Simulation summary

formula, space group, method, average current spin polarisation with electron–phonon scattering alone [%], maximum current spin polarization in any direction (electron–phonon scattering only) [%], absolute value of the average spin polarisation of the phonon-limited current [%], phonon contribution to the resistivity at room temperature along the best-conducting axis [μΩ-cm]
Mn₂BiSb, #59, DFT (PBEsol), 47, 85, 47, 14.80
W₂MoMnB₄, #25, DFT (PBEsol), -10, 36, 10, 13.31